Computed values

- fluorinated m-HfO2(-111) (18.3 F nm⁻²) after 4.6 nm⁻² O → 2 F exchanges, one impact of a neutral 50 eV Ar atom, projectile launched perpendicular to the surface, aimed to miss fluorine 2.1 Å deep by 0.85 Å and hafnium 2.9 Å deep by 1.61 Å, 0 K substrate, depths taken from the highest host atom, negative above it: r2SCAN molecular dynamics (remark: one trajectory, not a mean) projectile nearest-neighbour distance after 25.7 fs 1.49 Å, projectile nearest-neighbour distance after 26.7 fs 1.50 Å, projectile nearest-neighbour distance after 48.5 fs 1.99 Å, projectile nearest-neighbour distance after 89 fs 2.08 Å, projectile nearest-neighbour distance after 202.4 fs 2.96 Å, projectile nearest-neighbour distance after 274.3 fs 3.46 Å